Simulation summary

We ran r2SCAN+rVV10 on the reaction Ru(tmm)(CO)3 → C7H5O3Ru* + H* (by C-H scission; Ru(tmm)(CO)3 = tricarbonyl(trimethylenemethane)ruthenium) at a full inhibitor layer of 3-hexyne (bound by hexyne → C6H9* + ½ H2; 3.4 per nm²) on bare W(110) (1.48 nm² cell) and found that its q_Bader of the reacting C atom at the transition state is -0.55 e and its q_Bader of the reacting H atom at the transition state is -0.14 e.
When the reaction Me* + H* → CH4 (ligand's removal by adsorbed hydrogen; following CH4 → Me* + H*) on pristine Ru(0001) surface (1.01 nm² cell) is calculated with r2SCAN+rVV10, the Bader charge of reacting C (TS) is -0.21 e and the Bader charge of reacting H (TS) is -0.04 e.